First-principles data

PET-MAD-S 1.6 (machine-learned potential) predicts that orthorhombic BaSrMgAs<sub>2</sub> (space group Cmc2<sub>1</sub>) has an incompressibility of 38 GPa.

PBEsol+DMFT gives Ni incorporated on the Fe sublattice (NiFe) (next to 2 Al and 12 Fe) in tetragonal Fe<sub>3</sub>Al (space group P4/mmm) (substitution level 1/24) a largest screened d-shell local moment in the paramagnetic phase of 2.186 μ_B and a max. d-shell μ<sub>inst</sub> of 2.540 μ_B.

DFT-PBEsol gives orthorhombic Hf<sub>3</sub>CSb(100) (space group Cmcm) (thickness t = 5.2 Å) a calculated VBM–CBM gap of 0.0 eV.

DFT-PBEsol gives monoclinic In<sub>2</sub>GaAlTe<sub>4</sub>(100) (space group C2) (thickness t = 10.5 Å) (remark: doubtful: the cells may differ in a second way, such as a distortion that only some of them made, so their differences needn't come from the stated change) an ionization energy of 5.1 eV.

r²SCAN+rVV10 gives monoclinic Rb<sub>2</sub>HOBr(010) (space group P2<sub>1</sub>/m) (thickness t = 8.8 Å) a calculated minimum direct band gap of 3.890 eV.

PET-OMat-S (machine-learned potential) predicts that Li incorporated on the Pd sublattice (LiPd) in hexagonal Ag<sub>2</sub>PdSn (space group P-6m2) (substitution level 1/9) has a ΔE<sub>sub</sub> of -0.7 eV.

WC gives tetragonal Co<sub>2</sub>CuAl<sub>3</sub>(110) (space group P4/mmm) (thickness t = 10.0 Å) a density of electronic states g(E) within roughly 0.2 eV on either side of the Fermi level of 0.480 states/eV per atom, a spin polarization near the Fermi level of -11.95 % and a maximum atom-resolved spin moment of 0.700 μ_B.

DFT (r2SCAN) predicts that O incorporated on the F sublattice (OF) (7-fold site) in rhombohedral SrAg<sub>6</sub>F<sub>8</sub> (space group R-3) (substitution level 1/24) has an a-axis lattice constant of 9.426 Å, a lattice parameter c of 9.062 Å, a ⟨d<sub>NN</sub>⟩ (dopant site, 7-fold coordination) of 2.511 Å and an atomic volume change ΔΩ/Ω<sub>0</sub> of -0.845 %.